With DFT (r2SCAN), we obtain for the (001) surface plane of Sn3PdBa [I4mm] (half a layer of Ba termination above Sn and, on the other side, half a layer of Ba termination above Pd) an average surface energy of 0.79 J/m^2 and a mean direction-averaged surface stress (tensile positive) of 0.0 N/m.

With r2SCAN+rVV10, we obtain for the (001) surface plane of InBi4S7 [Cm] (Bi termination above S and, on the other side, S termination above Bi) an average surface energy of 0.34 J/m^2 and a mean direction-averaged surface stress (tensile positive) of 0.3 N/m.

Calculations on the (100) surface plane of Ni3La3Si7 [Amm2] (LaNi2Si4 termination above La2NiSi3 and, on the other side, La2NiSi3 termination above LaNi2Si4) with DFT (r2SCAN) yield an average surface energy of 1.36 J/m^2 and a mean direction-averaged surface stress (tensile positive) of 1.5 N/m.

Calculations on the (101) surface plane of Ir2YSi2 [P4/nmm] (IrSi termination above IrSi and IrSi and, on the other side, 2 Y termination above IrSi) with DFT (r2SCAN) yield an average surface energy of 1.95 J/m^2 and a mean direction-averaged surface stress (tensile positive) of 1.4 N/m.

Calculations on the (011) surface plane of Fe3O4 (ferroferric oxide) [Imma] (Fe termination above Fe and 4 O and, on the other side, Fe termination above 4 O) with DFT (r2SCAN) yield an average surface energy of 1.41 J/m^2 and a mean direction-averaged surface stress (tensile positive) of -3.2 N/m.

With DFT (r2SCAN), we obtain for the (001) surface plane of IrMn5 [Cmmm] (3 Mn termination above Mn2Ir and, on the other side, Mn2Ir termination above 3 Mn) an average surface energy of 2.06 J/m^2 and a mean direction-averaged surface stress (tensile positive) of 0.1 N/m.

Calculations on the (101) surface plane of SnSrBa2O [Imma] (Ba2Sn2 termination above Sr and, on the other side, Sr termination above Ba2O2) with r2SCAN+rVV10 yield an average surface energy of 0.78 J/m^2 and a mean direction-averaged surface stress (tensile positive) of 0.9 N/m.

Calculations on the (001) surface plane of V4GaCu3O14 [P1] (Cu termination above O and O) with r2SCAN+U yield an average surface energy of 0.55 J/m^2 and a mean direction-averaged surface stress (tensile positive) of -0.6 N/m.

Calculations on the (111) surface plane of MgCa3Te4 [P4/mmm] (CaTe termination above CaTe and MgTe and, on the other side, CaTe termination above MgTe) with r2SCAN+rVV10 yield an average surface energy of 0.52 J/m^2 and a mean direction-averaged surface stress (tensile positive) of 0.4 N/m.

Calculations on the (110) surface plane of gamma′-PdFe3N (half a layer of Fe termination above FePdN) with DFT (r2SCAN) yield an average surface energy of 2.07 J/m^2 and a mean direction-averaged surface stress (tensile positive) of 1.1 N/m.

With DFT (r2SCAN), we obtain for the (001) surface of Ag2NiRhO4 [P2/m] (ending in 2 O over NiRh and, on the other side, ending in 2 Ag over 2 O) an average surface energy of 1.21 J/m^2 and a mean direction-averaged surface stress (tensile positive) of 2.7 N/m.

With DFT (r2SCAN), we obtain for the (101) surface of Ca5AuZn2 [I4/mcm] (ending in Ca over Ca and Zn and, on the other side, ending in Ca over Zn) an average surface energy of 0.70 J/m^2 and a mean direction-averaged surface stress (tensile positive) of 0.8 N/m.

Calculations on the (101) surface plane of Mg2TeS [I-42d] (half a layer of Te termination above Mg) with r2SCAN+rVV10 yield an average surface energy of 0.69 J/m^2, an energy of occupied surface states above the valence band maximum of 0.80 eV and a mean direction-averaged surface stress (tensile positive) of 0.4 N/m.

Calculations on the (001) surface plane of GaInAg2Te4 [I-4] (half a layer of AgGa termination above 2 Te) with r2SCAN+rVV10 yield an average surface energy of 0.61 J/m^2 and a mean direction-averaged surface stress (tensile positive) of 0.5 N/m.

Calculations on the (10-10) surface plane of BiScO3 (bismuth scandate) [R3c] (O termination above BiSc and, on the other side, O termination above O and BiSc) with DFT (r2SCAN) yield an average surface energy of 0.98 J/m^2 and a mean direction-averaged surface stress (tensile positive) of 1.2 N/m.

Calculations on the (001) surface of Y2CoF8 [C2/m] (ending in F over 2 F and, on the other side, ending in F (out of 3 F) over Co) with r2SCAN+U yield an average surface energy of 0.73 J/m^2, an energy of occupied surface states above the valence band maximum of 0.96 eV, an energy of the lowest unoccupied surface state below the CBM of 0.11 eV and a mean direction-averaged surface stress (tensile positive) of 0.7 N/m.

Calculations on the (100) surface of B2 FeCo [Pm-3m] (ending in Fe over Co and, on the other side, ending in Co over Fe) with DFT (r2SCAN) yield an average surface energy of 2.97 J/m^2 and a mean direction-averaged surface stress (tensile positive) of 2.4 N/m.

Calculations on the (101) surface plane of Gd5La3O12 [I2_12_12_1] (GdO termination above O and Gd2O2 and, on the other side, O termination above GdO, La2O2, GdO, O and LaO2) with DFT (r2SCAN) yield an average surface energy of 1.11 J/m^2, an energy of occupied surface states above the valence band maximum of 0.29 eV, an energy of the lowest unoccupied surface state below the CBM of 0.55 eV and a mean direction-averaged surface stress (tensile positive) of 0.2 N/m.

With r2SCAN+rVV10, we obtain for the (001) surface plane of Bi4Ca10O3 [I4/mmm] (Ca2O termination above CaBi and, on the other side, CaBi termination above O) an average surface energy of 0.31 J/m^2 and a mean direction-averaged surface stress (tensile positive) of 1.7 N/m.

With r2SCAN+rVV10, we obtain for the (001) surface plane of Cd2Mg2TeSe3 [C2] (half a layer of Cd termination above Te and, on the other side, half a layer of Cd termination above Se) an average surface energy of 0.67 J/m^2, an energy of occupied surface states above the valence band maximum of 0.85 eV and a mean direction-averaged surface stress (tensile positive) of 0.4 N/m.

With DFT (r2SCAN), we obtain for the (101) surface plane of Al8Cr4Lu [I4/mmm] (LuCr2Al2 termination above Al and, on the other side, Al termination above Al and Cr2Al2) an average surface energy of 1.66 J/m^2 and a mean direction-averaged surface stress (tensile positive) of 0.2 N/m.

Calculations on the (10-10) surface plane of AuScSi [P-6m2] (Si termination above Sc and, on the other side, Au termination above Sc) with DFT (r2SCAN) yield an average surface energy of 1.89 J/m^2 and a mean direction-averaged surface stress (tensile positive) of 2.8 N/m.

With DFT (r2SCAN), we obtain for the (001) surface plane of AlGaIr2Co2Hf2 [P-4m2] (HfGa termination above CoIr and, on the other side, CoIr termination above HfAl) an average surface energy of 2.56 J/m^2 and a mean direction-averaged surface stress (tensile positive) of 3.6 N/m.

With DFT (r2SCAN), we obtain for the (0001) surface of NiAs-type PtSb [P63/mmc] (ending in Pt over Sb and, on the other side, ending in Sb over Pt) an average surface energy of 0.68 J/m^2 and a mean direction-averaged surface stress (tensile positive) of 2.2 N/m.